DFT results

When In₂S (indium(I) sulfide) [P6₃/mmc, no. 194] is calculated with r2SCAN+rVV10, the theoretical density is 5.87 g/cc, the energy above the lowest-energy combination of other phases is 129 meV per atom, the cohesive energy of the solid is 3.13 eV per atom and the total DOS at the Fermi energy is 0.30 per eV per atom. As measured, In2S (phase not stated) has a density of 5.87 g/cm³.
We ran r2SCAN+rVV10 on MoCoPd3P5 [Pmn21] and found that its theoretical density is 7.09 g/cc, its energy above the lowest-energy combination of other phases is 176 meV per atom, its cohesive energy of the solid is 4.59 eV per atom and its total DOS at the Fermi energy is 0.45 per eV per atom.
We ran r²SCAN on AgCuPdO₂ (silver copper palladium oxide) [P-1, no. 2] and found that its theoretical density is 8.00 g/cc, its cohesive energy of the solid is 3.79 eV per atom and its total DOS at the Fermi energy is 0.163 per eV per atom.
We ran r²SCAN on Ba₅CuC₂O₂ [P2/m, no. 10] and found that its theoretical density is 5.23 g/cc, its energy above the lowest-energy combination of other phases is 446 meV per atom, its cohesive energy of the solid is 4.21 eV per atom and its total DOS at the Fermi energy is 0.07 per eV per atom.
We ran r²SCAN on LaYIrO₅ (lanthanum yttrium iridium oxide) [C2/m, no. 12] and found that its theoretical density is 7.25 g/cc, its energy above the lowest-energy combination of other phases is 45 meV per atom and its cohesive energy of the solid is 6.38 eV per atom.
We ran r2SCAN+U on V₂SiO₆ [C2/c, no. 15] and found that its theoretical density is 2.77 g/cc and its energy above the lowest-energy combination of other phases is 164 meV per atom.
When Cu₂SeO₆ [P-1, no. 2] is calculated with r2SCAN+rVV10, the theoretical density is 4.91 g/cc, the energy above the lowest-energy combination of other phases is 32 meV per atom and the cohesive energy of the solid is 3.77 eV per atom.
We ran r2SCAN+rVV10 on BiMg₂Se₃F [P2₁/c, no. 14] and found that its theoretical density is 5.67 g/cc, its energy above the lowest-energy combination of other phases is 68 meV per atom and its cohesive energy of the solid is 3.72 eV per atom.